With DFT-HSE06, we obtain for the $\mathrm{S_{O}}$–$\mathrm{La_{Hf}}$ pair in monoclinic HfO$_2$ (lowest formation energy configuration for each q) (remark: not checked against measurements) a lowest principal value of the elastic dipole tensor for q = -1, E$_F$ = E$_{VBM}$ (positive = expansive) of 10.2 eV, an intermediate principal value of the force dipole tensor (elastic dipole, positive for dilation of the crystal) in the -1 charge state, E$_F$ at the valence band top of 28.7 eV and a most positive principal value of the elastic dipole tensor for charge state -1, Fermi level pinned at the VBM (positive for an expansive defect) of 40.7 eV.

Calculations on a $\mathrm{N_{i}}$ center in theta-Al$_2$O$_3$ (space group C2/m) (at the energy minimum of the migration path) with DFT-PBEsol (remark: a rival form or path lies close; not checked against measurements) yield a lowest principal value of the elastic dipole tensor for q = -3, E$_F$ = E$_{VBM}$ (positive = expansive) of 6.1 eV, an intermediate principal value of the force dipole tensor (elastic dipole, positive for dilation of the crystal) in the -3 charge state, E$_F$ at the valence band top of 24.8 eV and a most positive principal value of the elastic dipole tensor for charge state -3, Fermi level pinned at the VBM (positive for an expansive defect) of 26.5 eV.